Simulation summary

- tetragonal Ga2 Hf1 In1 (space group P4/mmm): r²SCAN density ρ 9.63 g/cc, energy above the convex hull of competing phases 97 meV/atom, E_coh 3.89 eV per atom, DOS at the Fermi level 0.35 per eV per atom
- monoclinic Ni1 S5 Ti1 Y1 (space group C2/m): r²SCAN+rVV10 density ρ 4.03 g/cc, energy above the convex hull of competing phases 77 meV/atom, E_coh 5.10 eV per atom, DOS at the Fermi level 0.12 per eV per atom
- rhombohedral Mo2 O6 Sr1 (space group R-3): r²SCAN density ρ 4.53 g/cc, energy above the convex hull of competing phases 186 meV/atom, E_coh 5.71 eV per atom
- rhombohedral Cu1 Ga2 Mn4 Zn1 (space group R-3m): r²SCAN density ρ 7.18 g/cc, energy above the convex hull of competing phases 40 meV/atom, E_coh 3.13 eV per atom, DOS at the Fermi level 0.39 per eV per atom
- tetragonal Cr1 Mn2 Pd1 (space group P4/mmm): r²SCAN density ρ 7.69 g/cc, energy above the convex hull of competing phases 36 meV/atom, E_coh 3.75 eV per atom, DOS at the Fermi level 0.64 per eV per atom
- monoclinic Mo1 N6 Zr3 (space group C2/m): r²SCAN density ρ 5.69 g/cc, E_coh 6.23 eV per atom, DOS at the Fermi level 0.035 per eV per atom
- FeIn2SiSe6 (space group P63/mcm): r²SCAN+rVV10 density ρ 5.35 g/cc, energy above the convex hull of competing phases 170 meV/atom, E_coh 3.53 eV per atom
- rock-salt LaSb (space group Fm-3m): r²SCAN density ρ 6.12 g/cc, energy above the convex hull of competing phases -291 meV/atom, E_coh 4.77 eV per atom, DOS at the Fermi level 0.06 per eV per atom [experiment: cohesive energy = 913 kJ/mol, or 4.73 eV per atom (heats of formation)]
- rhombohedral B4 Be23 Fe4 (space group R-3m): r²SCAN density ρ 3.34 g/cc, E_coh 4.29 eV per atom, DOS at the Fermi level 0.10 per eV per atom
- triclinic Ba1 Nb1 Se5 Zr1 (space group P-1): r²SCAN density ρ 5.35 g/cc, E_coh 4.82 eV per atom
- KCuS (space group Cmcm): r²SCAN+rVV10 density ρ 2.82 g/cc, energy above the convex hull of competing phases 12 meV/atom, E_coh 3.56 eV per atom
- La3O4F (space group R-3m): r²SCAN density ρ 6.25 g/cc, energy above the convex hull of competing phases 45 meV/atom, E_coh 6.82 eV per atom
- chalcopyrite CdSnSb2: r²SCAN+rVV10 density ρ 5.71 g/cc, energy above the convex hull of competing phases -6 meV/atom, E_coh 2.63 eV per atom
- monoclinic Cd1 Ga1 I3 Te1 (space group Cm): r²SCAN+rVV10 density ρ 5.11 g/cc, energy above the convex hull of competing phases 59 meV/atom, E_coh 2.41 eV per atom
- Ir2OsO6 (space group P42/mnm): r²SCAN density ρ 11.65 g/cc, energy above the convex hull of competing phases -8 meV/atom, E_coh 5.39 eV per atom, DOS at the Fermi level 0.32 per eV per atom
- tetragonal I2 O1 V2 (space group I4/mmm): r²SCAN+rVV10 density ρ 5.29 g/cc, energy above the convex hull of competing phases 179 meV/atom, E_coh 4.38 eV per atom
- rhombohedral Li1 N2 Nb1 (space group R-3m): SCAN density ρ 5.13 g/cc
- CaVSi2O6 (space group C2/c): r²SCAN+U density ρ 3.57 g/cc, energy above the convex hull of competing phases -10 meV/atom
- VGa (space group P4/mmm): r²SCAN density ρ 7.16 g/cc, energy above the convex hull of competing phases 31 meV/atom, E_coh 4.03 eV per atom, DOS at the Fermi level 0.60 per eV per atom
- tetragonal In1 Na1 S2 (space group I-42d): r²SCAN+rVV10 density ρ 3.26 g/cc, E_coh 3.54 eV per atom
- ErFeZn2 (space group Cmm2): r²SCAN density ρ 8.40 g/cc, energy above the convex hull of competing phases 60 meV/atom, DOS at the Fermi level 0.54 per eV per atom
- triclinic Co1 Ga1 Te5 Y1 (space group P1): r²SCAN+rVV10 density ρ 6.00 g/cc, energy above the convex hull of competing phases 46 meV/atom, E_coh 3.78 eV per atom, DOS at the Fermi level 0.22 per eV per atom
- orthorhombic Au2O3 (gold sesquioxide) (space group Immm), no spin: r²SCAN density ρ 10.05 g/cc, E_coh 3.14 eV per atom [experiment: Au2O3 (Fdd2): density = 11.33 g/cm³]
- cubic Mn4 Ta3 Zr1 (space group Im-3m): r²SCAN density ρ 12.22 g/cc, energy above the convex hull of competing phases 91 meV/atom, E_coh 5.35 eV per atom